Y2AgGe2 (P4/mbm), neutral N interstitial, 30-atom cell, from the pure elements; r2SCAN+SOC (remark: doubtful: it includes the strain energy of another functional's geometry); formation energy E_f: -1.35 eV
ordered In0.5Ga0.5P0.125Sb0.875 (Pm), P_Sb^{0} defect (site 4 of 7), supercell size: 32 atoms, reference: pure elements; HSE06 (remark: doubtful: it includes the strain energy of another functional's geometry); formation energy E_f: -0.07 eV
MgHfPt14 (P4/mmm), V_Pt^{0} defect (site 5 of 5), supercell size: 32 atoms, reference: pure elements; HSE06 (remark: doubtful: it includes the strain energy of another functional's geometry); formation energy E_f: 1.56 eV
Fe2Co3Pd3 (P-4m2), Fe_Pd^{0} defect (next to 4 Co, 4 Fe and 4 Pd), supercell size: 32 atoms, reference: pure elements; PBEsol; formation energy E_f: 0.33 eV
CrPt (P4/mmm), neutral Cr-on-Pt antisite, 32-atom cell, Cr-rich; r2SCAN (remark: not the ground state; doubtful: it includes the strain energy of another functional's geometry); formation energy E_f: -0.40 eV
Pt5SSe8Te (P3m1), neutral Se vacancy (site 8 of 8), 45-atom cell, from the pure elements; r2SCAN+D3(BJ)+SOC (remark: doubtful: it includes the strain energy of another functional's geometry); formation energy E_f: 1.64 eV
La5Ga2Sn (I4/mcm), Sn_La^{0} defect (6-fold site), supercell size: 32 atoms, reference: pure elements; PBEsol; formation energy E_f: -0.71 eV
Cr2Ru (Fd-3m), neutral He interstitial, 24-atom cell, Ru-rich; r2SCAN-L (remark: doubtful: it includes the strain energy of another functional's geometry); formation energy E_f: 5.09 eV
NaIn2BiI6 (R3), V_I^{0} defect (site 1 of 2), supercell size: 30 atoms, reference: pure elements; SCAN+rVV10 (remark: doubtful: it includes the strain energy of another functional's geometry); formation energy E_f: 2.29 eV
CaLa3Fe4O12 (Pm), neutral O vacancy (site 1 of 8), 40-atom cell, from the pure elements; r2SCAN+rVV10 (remark: doubtful: it includes the strain energy of another functional's geometry); formation energy E_f: 3.70 eV
CaPbHf2O6 (Imm2), neutral O vacancy (site 1 of 3), 40-atom cell, from the pure elements; r2SCAN; formation energy E_f: 6.39 eV
Nb5Pt4Cu (P4/mmm), V_Nb^{0} defect (site 3 of 3), supercell size: 40 atoms, reference: pure elements; PBEsol; formation energy E_f: 2.55 eV